Calculations on Au substituting for Si at the Σ7 (321)[-111] symmetric tilt grain boundary in diamond-cubic Si (substituting for Si 0.9 Å from the boundary plane, charge 0, one solute atom per 1.66 nm²) with r2SCAN meta-GGA (remark: not checked against measurements) yield a solute segregation energy, referenced to a substitutional site in bulk Si (negative values favour segregation) of -0.87 eV.